Calculated properties

Calculations on the acid dissociation [In(C₆H₄O₂)(H₂O)₄]⁺ ⇌ [In(C₆H₄O₂)(OH)(H₂O)₃] + H⁺ in water (ligand, in any protonation state: catecholate) with ωB97M-V/C-PCM//B3LYP-D4 with no outer waters and a literature proton hydration energy (remark: the same calculation in ωB97M-V/SMD missed its lab check) yield an acid dissociation exponent at 25 °C of -1.7.
With LC-ωPBE-D3(BJ)/SMD//B3LYP-D4 with no outer waters and a literature proton hydration energy, we obtain for the proton dissociation step [In(NH₂OH)(H₂O)₅]^3+ <=> [In(NH₂OH)(OH)(H₂O)₄]^2+ + H^+ in water (ligand, in any protonation state: hydroxylamine) (remark: the same calculation in ωB97M-V/SMD missed its lab check; the method's mean absolute error on like measurements is 4.1 log units) an acid dissociation exponent at 25 °C of 0.3.
With ωB97M-V/SMD//B3LYP-D4 with no outer waters and a literature proton hydration energy, we obtain for the acid dissociation C₂H₃O₃⁻ ⇌ C₂H₂O₃²⁻ + H⁺ in aqueous solution (ligand, in any protonation state: glycolate) (remark: this method missed its lab check; the method's mean absolute error on like measurements is 3.0 log units) an acid dissociation exponent at 25 °C of 25.5 and a standard Gibbs energy of reaction (Δ_rG°) at 25 °C of 145.6 kJ mol⁻¹.
Calculations on [WO₂Cl₂(OH)(H₂O)]⁻ = [WO₂Cl₂(OH)₂]²⁻ + H⁺ (aqueous) with ωB97M-V/C-PCM//B3LYP-D4 with no outer waters and a literature proton hydration energy (remark: the same calculation in ωB97M-V/SMD missed its lab check) yield an acid dissociation exponent at 25 °C of 1.8.
Calculations on the proton dissociation step [In(NH₃)(H₂O)₅]^3+ <=> [In(NH₃)(OH)(H₂O)₄]^2+ + H^+ in water with LC-ωPBE-D3(BJ)/SMD//B3LYP-D4 with no outer waters and a literature proton hydration energy (remark: the same calculation in ωB97M-V/SMD missed its lab check; the method's mean absolute error on like measurements is 4.1 log units) yield an acid dissociation exponent at 25 °C of 2.1.
With ωB97M-V/SMD//B3LYP-D4 with no outer waters and a literature proton hydration energy, we obtain for the acid dissociation equilibrium C₄H₄O₄ ⇌ H⁺ + C₄H₃O₄⁻ in aqueous solution (ligand, in any protonation state: maleate) (remark: this method missed its lab check; the method's mean absolute error on like measurements is 3.0 log units) an acid dissociation exponent at 25 °C of 2.6 and a standard Gibbs energy of reaction (Δ_rG°) at 25 °C of 15.0 kJ mol⁻¹.
With DLPNO-CCSD(T)/CBS//B3LYP-D4 plus ωB97M-V/SMD solvation with no outer waters and a literature proton hydration energy, we obtain for the aqueous equilibrium [NbOCl(OH)3(H2O)]⁻ ⇌ [NbOCl(OH)4]²⁻ + H⁺ (remark: the same calculation in ωB97M-V/SMD missed its lab check; the method's mean absolute error on like measurements is 4.4 log units) an acid dissociation exponent at 25 °C of 11.6.
Calculations on the aqueous equilibrium [Si(C2H4NO2)2(OH)2] + H2O ⇌ [Si(C2H4NO2)2(OH)3]⁻ + H⁺ (ligand, in any protonation state: glycinate) with ωB97M-V/SMD//B3LYP-D4 with 12 explicit outer waters (remark: this method missed its lab check; the method's mean absolute error on like measurements is 1.6 log units) yield an acid dissociation exponent at 25 °C of 14.2 and a standard Gibbs energy of reaction (Δ_rG°) at 25 °C of 81.0 kJ mol⁻¹.
With PBE0-D3(BJ)/SMD//B3LYP-D4 with 12 explicit outer waters, we obtain for [MoO₂F₂(OH)(H₂O)]⁻ = [MoO₃F₂(H₂O)]²⁻ + H⁺ (aqueous) (remark: the same calculation in ωB97M-V/SMD missed its lab check; the method's mean absolute error on like measurements is 2.2 log units) an acid dissociation exponent at 25 °C of 0.9.
Calculations on [Fe(OH)₃(H₂O)]⁻ = [Fe(OH)₄]²⁻ + H⁺ (aqueous) with ωB97M-V/SMD//B3LYP-D4 with 12 explicit outer waters (remark: this method missed its lab check; the method's mean absolute error on like measurements is 1.6 log units) yield an acid dissociation exponent at 25 °C of 13.2 and a standard Gibbs energy of reaction (Δ_rG°) at 25 °C of 75.2 kJ mol⁻¹.
Calculations on the aqueous equilibrium [MoO3(C2H4NO2)(H2O)]⁻ ⇌ [MoO3(C2H4NO2)(OH)]²⁻ + H⁺ (ligand, in any protonation state: glycinate) with r2SCAN-D4/SMD//B3LYP-D4 with no outer waters and a literature proton hydration energy (remark: the same calculation in ωB97M-V/SMD missed its lab check; the method's mean absolute error on like measurements is 4.0 log units) yield an acid dissociation exponent at 25 °C of 11.8.
Calculations on the aqueous equilibrium [CeF5]²⁻ + H2O ⇌ [CeF5(OH)]³⁻ + H⁺ with ωB97M-V/C-PCM//B3LYP-D4 with no outer waters and a literature proton hydration energy (remark: the same calculation in ωB97M-V/SMD missed its lab check) yield an acid dissociation exponent at 25 °C of 16.4.
With PBE0-D3(BJ)/SMD//B3LYP-D4 with 12 explicit outer waters, we obtain for the reaction of [Ge(C₄H₄O₆)(OH)₂(H₂O)] with H₂O in water to give [Ge(C₄H₄O₆)(OH)₃(H₂O)]⁻ and H⁺ (ligand, in any protonation state: L-tartrate) (remark: the same calculation in ωB97M-V/SMD missed its lab check; the method's mean absolute error on like measurements is 2.2 log units) an acid dissociation exponent at 25 °C of 0.8.
Calculations on the reaction of [Ti(C₂H₃O₂)(OH)₃(H₂O)] with H₂O in water to give [TiO(C₂H₃O₂)(OH)₂(H₂O)₂]⁻ and H⁺ (ligand, in any protonation state: acetate) with r2SCAN-D4/SMD//B3LYP-D4 with 12 explicit outer waters (remark: the same calculation in ωB97M-V/SMD missed its lab check; the method's mean absolute error on like measurements is 2.6 log units) yield an acid dissociation exponent at 25 °C of 6.4.
Calculations on H⁺ release from [Sn(NH₃)(H₂O)₅]²⁺ yielding [Sn(NH₃)(OH)(H₂O)₃]⁺ + H₂O in water with DLPNO-CCSD(T)/CBS//B3LYP-D4 plus ωB97M-V/SMD solvation with no outer waters and a literature proton hydration energy (remark: the same calculation in ωB97M-V/SMD missed its lab check; the method's mean absolute error on like measurements is 4.4 log units) yield an acid dissociation exponent at 25 °C of -0.2.
With ωB97M-V/SMD//B3LYP-D4 with 12 explicit outer waters, we obtain for the reaction [Bi(OH)(H₂O)₅]²⁺ ⇌ [Bi(OH)₂(H₂O)₄]⁺ + H⁺ in aqueous solution (remark: this method missed its lab check; the method's mean absolute error on like measurements is 1.6 log units) an acid dissociation exponent at 25 °C of 2.8 and a standard Gibbs energy of reaction (Δ_rG°) at 25 °C of 16.0 kJ mol⁻¹.
With r2SCAN-D4/SMD//B3LYP-D4 with 12 explicit outer waters, we obtain for the reaction [Cd(C₃H₄N₂)(H₂O)₅]²⁺ ⇌ [Cd(C₃H₄N₂)(OH)(H₂O)₄]⁺ + H⁺ in aqueous solution (ligand, in any protonation state: imidazole) (remark: the same calculation in ωB97M-V/SMD missed its lab check; the method's mean absolute error on like measurements is 2.6 log units) an acid dissociation exponent at 25 °C of 6.6.
Calculations on the reaction [Ir(OH)(H₂O)₅]²⁺ ⇌ [Ir(OH)₂(H₂O)₄]⁺ + H⁺ in aqueous solution with r2SCAN-D4/SMD//B3LYP-D4 with 12 explicit outer waters (remark: the same calculation in ωB97M-V/SMD missed its lab check; the method's mean absolute error on like measurements is 2.6 log units) yield an acid dissociation exponent at 25 °C of 1.4.
With r2SCAN-D4/SMD//B3LYP-D4 with no outer waters and a literature proton hydration energy, we obtain for the deprotonation of [Si(C₆H₆O₇)(OH)₂(H₂O)] to [Si(C₆H₆O₇)(OH)₃]⁻ and H⁺ in aqueous solution (ligand, in any protonation state: citrate) (remark: the same calculation in ωB97M-V/SMD missed its lab check; the method's mean absolute error on like measurements is 4.0 log units) an acid dissociation exponent at 25 °C of -0.5.
With r2SCAN-D4/SMD//B3LYP-D4 with 12 explicit outer waters, we obtain for the loss of H⁺ and H₂O from [Co(C₄H₅O₆)(H₂O)₄]⁺ to give [Co(C₄H₄O₆)(H₂O)₃] in water (ligand, in any protonation state: L-tartrate) (remark: the same calculation in ωB97M-V/SMD missed its lab check; the method's mean absolute error on like measurements is 2.6 log units) an acid dissociation exponent at 25 °C of 0.3.
With PBE0-D3(BJ)/SMD//B3LYP-D4 with 12 explicit outer waters, we obtain for the acid dissociation [Zn(HSO₄)(H₂O)₅]⁺ ⇌ [Zn(SO₄)(H₂O)₅] + H⁺ in water (ligand, in any protonation state: sulfate) (remark: the same calculation in ωB97M-V/SMD missed its lab check; the method's mean absolute error on like measurements is 2.2 log units) an acid dissociation exponent at 25 °C of -1.8.
Calculations on the aqueous equilibrium [Ga(CH3N5)(OH)(H2O)4]²⁺ ⇌ [Ga(CH3N5)(OH)2(H2O)3]⁺ + H⁺ (ligand, in any protonation state: 5-aminotetrazolate) with r2SCAN-D4/SMD//B3LYP-D4 with 12 explicit outer waters (remark: the same calculation in ωB97M-V/SMD missed its lab check; the method's mean absolute error on like measurements is 2.6 log units) yield an acid dissociation exponent at 25 °C of 3.8.
With r2SCAN-D4/SMD//B3LYP-D4 with 12 explicit outer waters, we obtain for the aqueous equilibrium [MnO3(OH)]⁻ ⇌ [MnO4]²⁻ + H⁺ (remark: the same calculation in ωB97M-V/SMD missed its lab check; the method's mean absolute error on like measurements is 2.6 log units; a relaxation didn't converge) an acid dissociation exponent at 25 °C of 4.5.
Calculations on the deprotonation of [MoO₂(C₂O₄)(H₂O)₂] to [MoO₂(C₂O₄)(OH)(H₂O)]⁻ and H⁺ in aqueous solution (ligand, in any protonation state: oxalate) with r2SCAN-D4/SMD//B3LYP-D4 with 12 explicit outer waters (remark: the same calculation in ωB97M-V/SMD missed its lab check; the method's mean absolute error on like measurements is 2.6 log units) yield an acid dissociation exponent at 25 °C of -2.6.